## cubic Fe in Im-3m, cubic, B interstitial migration, ferromagnetic, at the highest saddle for diffusion in three dimensions, B next to 4 Fe
RPBE results
vibrational quantum of B for the lower of two modes orthogonal to the reaction coordinate (rigid host): 85 meV
higher vibrational energy ħω of B perpendicular to the migration path (host atoms fixed): 85 meV